DFT results

CoCuAl (P2_1/m), (100) facet, 3.8 Å slab | HSE03 | calculated E_g 0.0 eV
Tl5BiTe4 (C2/m) | HSE06 | calculated E_g 0.6 eV